Simulation summary

compound, symmetry, system, theory, remark, result
cubic SrH2 (strontium hydride), Fm-3m, "temperature: 300, carriers: holes, doping: 19", derived from HSE06 and from r2SCAN's bands with HSE06's correction to the gap (with spin-orbit coupling), -, calculated band-gap energy (incl. SOC) 1.79 eV
NbSbO4, Pna21, -, "at 0 K, r2SCAN", -, largest component of the clamped Pockels tensor 14.88 pm/V; constant-strain EO figure of merit n³r in the most favorable direction 200.5 pm/V; largest clamped electro-optic figure of merit n³r/ε with ε along the field 2.54 pm/V
SiN, Cmc21, start: r²SCAN, G0W0@r2SCAN, -, smallest vertical quasi-particle gap at the G₀W₀ level with an r²SCAN reference 3.96 eV; lowest direct bandgap relative to the fundamental bandgap (one-shot GW from r2SCAN) 0.75 eV
PdBi2, Fm-3m, -, DFT-PBEsol, -, smallest principal value of the phonon-limited resistivity tensor at 300 K 9.81 μΩ·cm; ratio of the largest to the smallest principal resistivity 1.00; ρph(77 K) from Ziman's resistivity formula 2.11 μΩ·cm; phonon-limited TCR at 300 K 0.34 % per K; Drude transport lifetime τtr at T = 300 K 14.6 fs; PBEsol plasma energy 5.85 eV
tetragonal LaTeBr, P4/nmm, -, "a learned potential, at 300 K with vibrations, on a structure that the potential relaxed and DFT didn't", -, vibrationally corrected equilibrium volume at 300 K (machine learning interatomic potential) 30.17 Å3/atom
Ba2MnCd3As4, P21/m, -, r2SCAN+rVV10, -, maximum on-site magnetic moment 4.13 μB; spontaneous magnetization 0.00 T; ferromagnetic stabilization energy relative to the lowest competing magnetic order -176 meV per magnetic atom
CuGaSi2As4, P-42c, -, DFT-HSE06, -, formation energy -0.20 eV atom⁻¹
tetragonal GaMoZr, I4/mmm, -, DFT-r2SCAN, -, ρ_calc 8.00 g/cm³; energy of cohesion 5.18 eV atom⁻¹; electronic DOS g(EF) 0.419 per eV per atom
orthorhombic KHCO2 (potassium formate), Imm2, -, DFT-r2SCAN, -, formation energy -1.36 eV atom⁻¹
Y7Pt3, P63mc, -, DFT-PBEsol, the magnetic order is undecided, maximum on-site magnetic moment 0.11 μB; spontaneous magnetization 0.06 T; abs(P(EF)) 18 %
trigonal HfPdS4, P-3m1, -, r2SCAN+rVV10, -, cell volume per atom 20.6 Å3/atom
hexagonal Sn4InBa, P6/mmm, "wavelength: 800, thickness: 10", "PBEsol, from the optical spectrum", -, "ωp,intra 6.39 eV"